Computed values

r²SCAN predicts that an O atom (bonded to 2 In and 1 Ga; 3.75 Å from the defect) at interstitial H (charge +1; as a hydroxyl; nearest metals Ga at 2.4 Å, In at 2.6 Å, Ga at 2.7 Å, In at 2.7 Å and Ga at 2.8 Å) in amorphous In-Ga oxide (In:Ga = 2:1) (remark: such values missed their lab check; a learned potential made the glass) has a C_Q (e²qQ/h) of ¹⁷O of 4.73 MHz and a quadrupole asymmetry parameter η of 0.25.

r²SCAN gives an O atom (bonded to 1 Ga and 3 Zn; 3.02 Å from the defect) at interstitial H (charge +1; as a hydroxyl; nearest metals Zn at 2.4 Å, Ga at 2.4 Å, Zn at 2.5 Å, Zn at 2.7 Å and Ga at 2.9 Å) in amorphous gallium-zinc oxide (1:2 Ga:Zn) (remark: such values missed their lab check; a learned potential made the glass; the sign means little, as η is near 1) a C_Q (e²qQ/h) of ¹⁷O of 2.52 MHz and a quadrupole asymmetry parameter η of 0.97.